Calculated properties

Q: What does ωB97M-V/C-PCM//B3LYP-D4 give for the H$_{3}$PO$_{4}$-assisted Si-N hydrolysis step in aqueous etching of SiCN (modeled by the Si(NH$_{2}$)$_{3}$-NHSi(CH$_{3}$)$_{3}$ cluster) (3 additional explicit water molecules, 1 M etchant, associative mechanism) (remark: this method missed its lab check; the vibrations don't confirm a saddle; probably overstates the barrier, as another protonated group would leave first; ωB97M-V's Si-N barriers are far below those from measured etch rates)?
A: The largest free energy barrier at 25 °C measured from the reactants or any preceding on- or off-pathway minimum is 88.7 kJ mol⁻¹ and the log10 k (Eyring, per bond, k in s⁻¹, 25 °C, 1 M etchant) is -2.7.

Q: What does r2SCAN give for phosphorus atom replacing aluminum at the Σ3 [1$\bar{1}$0](112) symmetric tilt grain boundary in RuAl of CsCl type (substitutional at the most open Al site, one solute per 0.87 nm²) (remark: not checked against measurements; the host has moments that may be an artifact)?
A: The bulk-to-segregation-site energy difference for the solute, substitutional in bulk RuAl as reference (negative = exothermic segregation) is 0.41 eV.

Task: estimate the harmonic transition-state theory on r2SCAN+rVV10//rev-vdW-DF2 result for the reaction H2* + Cl* → HCl* + H* on Si-terminated C54-TiSi2(111) (remark: the same calculation in rev-vdW-DF2 missed its lab check on barriers; DFT didn't follow the whole path).
Answer: log10(k$_{f}$/s⁻¹) at 200 °C, per site at unit coverages 0.3, log10(k$_{f}$/s⁻¹) at 300 °C, per site at unit coverages 1.9, log10(k$_{f}$/s⁻¹) at 400 °C, per site at unit coverages 3.0 and log10 of the reverse rate constant in s⁻¹ at 300 °C, per site at unit coverages 9.0

Q: What does PBEsol on rescaled r2SCAN geometries give for a free-standing 1.18 nm thick (001) film of NbAs in I41md (8 atomic layers, unlike faces with the top one Nb-terminated, with 8.3 O atoms/nm² adsorbed in an ordered layer on the top face, 300 K, current along the less conductive in-plane <100> axis) (remark: not checked against measurements)?
A: The ballistic conductance per unit width G/W is 5.02 G₀/nm, the ballistic conductance per unit cross-sectional area is 0.333 ×10¹⁵ S/m², the ballistic G/A as a fraction of the bulk value is 6.13, the σ/σ$_{bulk}$ in the constant relaxation time approximation with τ = τ$_{bulk}$ is 5.12 and the ballistic conductance relative to the clean film along the same crystal direction is 0.814.

Q: What does r2SCAN on r2SCAN+rVV10 geometries give for a surface Mo atom (bonded to 10 Mo, and to S of the adsorbate; level with the adsorbate-free surface's top heavy atom; one of 3 alike) beside reacted COS (split into CO (on Mo) and S (on Mo)) on bare Mo(110) (coverage 0.89 per nm²) (remark: other products may be lower)?
A: The ground-state Bader charge of Mo is 0.17 e and the QTAIM charge of Mo in the presence of the core hole, including the hole's charge is -0.28 e.

Task: estimate the RPBE//rev-vdW-DF2 result for the surface reaction H$_{2}$O(ads) + O(ads) → 2 OH(ads) on Si-terminated Mo$_{5}$Si$_{3}$(110).
Answer: transition-state energy relative to the separately adsorbed reactants 0.49 eV

Q: What does r2SCAN ΔSCF give for the O atom (of those within 4 Å) whose 1s level changes most at an O vacancy holding two H (charge 0) in low-density a-InGaZnO$_{4}$ (ρ = 5.24 g/cm³) (remark: not checked against measurements; a learned potential made the glass; some sites include a lasting rearrangement of the glass)?
A: The mean shift in O 1s core-electron binding energy (ΔCEBE) across 8 sites, measured from the oxygen average in the defect-free film is 0.07 eV, the O 1s BE shift vs. the defect-free film's O mean (lowest of 8 sites) is -0.90 eV, the O 1s core-level binding energy shift relative to the O average in the defect-free film (maximum over 8 sites) is 0.82 eV and the dispersion (1 s.d.) of oxygen 1s core-level shifts among 8 sites is 0.53 eV.

Task: estimate the ωB97X-D3(BJ) result for gaseous GeCl2Br2⁻ (doublet, anion of: dibromodichlorogermane).
Answer: Ge(center)–Cl(ligand) distance 2.213 angstrom, Ge(center)–Br(ligand) distance 2.513 angstrom, bromine–germanium–bromine angle 145 degrees, Br–Ge–Cl angle 101 degrees and chlorine–germanium–chlorine angle 101 degrees

Q: What does r2SCAN+rVV10//rev-vdW-DF2 give for solid Ga(C3H9Sb)Cl3 (C3H9Sb has SMILES [CH3][Sb]([CH3])[CH3]) (molecular solid crystallizing in Pnma with 4 formula units in the primitive cell) (remark: the same calculation in rev-vdW-DF2 missed its lab check on differences between like compounds; melting and decomposition are ignored; a very soft mode may overstate the entropy and pressure)?
A: The log₁₀(P$_{sat}$/Pa) at 25 °C is -4.4, the log₁₀(P$_{sat}$/Pa) at 100 °C is -0.2, the log₁₀(P$_{sat}$/Pa) at 150 °C is 1.8, the log₁₀(P$_{sat}$/Pa) at 200 °C is 3.4 and the equilibrium sublimation temperature at p = 1 Torr is 433 K.

Task: estimate the optB88-vdW//r2SCAN+rVV10 result for the reaction Hf(NEtMe)4 → HfC12H32N4(H)* (in which the surface's O-H bond parts, with what it took from the surface in brackets; Hf(NEtMe)4 = tetrakis(ethylmethylamido)hafnium) at a full inhibitor layer of aniline (bound by aniline + OH* → C6H6N* + H2O; 4.2 per nm²), less one molecule per cell, on a-HfO$_{2}$ slab with 6.7 surface OH per nm² (A = 1.19 nm² per cell) (remark: not checked against measurements; crowded by its periodic images; one patch of a glass that a learned potential made).
Answer: activation barrier from the adsorbed state 0.24 eV

Task: estimate the rev-vdW-DF2 result for the reaction Ti(CH3CH(CH3)O)2N* + H* → Ti(CH3CH(CH3)O)N* + CH3CH(CH3)OH* on N/Ti-terminated TiN(100) (remark: this method puts whole depositions too far uphill).
Answer: ΔE$_{r}$ (each adsorbed species calculated separately) 1.70 eV

Q: What does rev-vdW-DF2//r2SCAN+rVV10 give for the removal of one surface atom as SiH4(g) on initially bare Si(111), with adatoms and rest atoms (2×2), after adsorbing 5.2 H per nm² (1.53 nm² cell) (remark: not checked against measurements; a rebuilt layer, which a real surface needn't reach; an upper bound)?
A: The E$_{removal}$ (easiest site found, any ligands from the surface) is 5.17 eV.

Q: What does PBEsol give for Ca-alloyed rock-salt MgO containing 2 Ca in place of Mg per 16 formula units (one quasi-random cell, stress-free, space group Fmmm, pseudocubic axes a ≤ b ≤ c, single domain at 0 K and fixed strain) (remark: not checked against measurements; r2SCAN+rVV10 misses the rise in permittivity seen in real (Be,Mg)O films)?
A: The large-signal ε$_{r}$ (E ∥ c, ±1 MV/cm) is 12.2, the induced polarization along c at 1 MV/cm is 0.99 μC/cm² and the W$_{st}$ (1 MV/cm, E ∥ c) is 0.50 J/cm³.

Q: What does scalar-relativistic PBE0 give for a free pair of neutral bromine and yttrium atoms (unrestricted formalism, lowest electronic state obtained) (remark: unlike r2SCAN's)?
A: The difference between the numbers of majority- and minority-spin electrons at 1 Å is 0.00 and the difference between the numbers of majority- and minority-spin electrons at 1.4 Å is 0.00.

Q: What does HSE06 on r2SCAN+rVV10 geometries give for polar orthorhombic (Pca21) ZrO2 (clamped to the polar phase's (111) plane at +2% biaxial strain, in its own lowest orientation) (remark: not checked against measurements)?
A: The highest occupied level relative to that of the polar Pca2_1 film, aligned at the anions is 0.00 eV and the conduction-band offset relative to the polar Pca21 film (anion-aligned) is 0.00 eV.

Task: estimate the r2SCAN+rVV10 result for a gain peak (mostly the O-H stretch of OH bonded to Hf) in the infrared difference spectrum (after less before, reacting groups only, field normal to the surface, 20 cm-1 line width) of the step Hf-O-H* + SiH3(NiPr2) → Hf-O-SiH3* + HNiPr2 (earlier: HfCl4 binds at O-H and loses Cl as HCl, then H2O replaces the grafted group's Cl with OH, releasing HCl (three times)) on hydroxylated α-cristobalite SiO$_{2}$(101) (single silanols, 4.9 OH/nm²) (in-plane cell area of 1.6 nm²) (remark: such values missed their lab check in r2SCAN+rVV10; the product may have lower forms).
Answer: harm. freq. 3820 1/cm